Computed values

| crystal | space group | theory | magnetic moment [μB per atom] |
|---|---|---|---|
| VFe5Si4 | P4/mmm | r²SCAN | 0.05 |
| rhombohedral Ra3PaO6 | R-3 | r²SCAN | 0.10 |
| tetragonal TiCo2Cu | P4/mmm | r²SCAN | 0.22 |
| monoclinic Yb2RhOsO6 | C2/m | r²SCAN | 0.30 |